crystal	symmetry	method	DOS near E<sub>F</sub> (about ±0.4 eV) [states/eV per atom]	max. Γ phonon freq. (computed cell) [1/cm]	excess enthalpy over a mechanical mixture of P6/mmm BaPt<sub>5</sub> and P6/mmm BaAu<sub>5</sub> [meV atom⁻¹]
BaPt2Au3	Cmmm	r2SCAN	0.316	182.2	-47.55